Simulation summary

PBE0-D3(BJ)/SMD//B3LYP-D4 gives the aqueous cleavage of the Y-O bond of Y(OH)2(H2O)-OSi(OH)3 (a cluster model of a silicate of Y) by water (3 further explicit waters, in pure water, hydrolysis) (remark: this method missed its lab check; the metal has fewer neighbors than in many solids, so may react far more easily than its film; the metal may hold too few waters; ωB97M-V's barriers on metals are below measured ones; forms with a further bridge, which can be much lower, were left out) a Gibbs energy barrier at 25 °C (largest rise from the reactants or any minimum reached first) of 38.1 kJ/mol and a log10 of the Eyring rate per bond in s⁻¹ (25 °C, in pure water) of 6.1.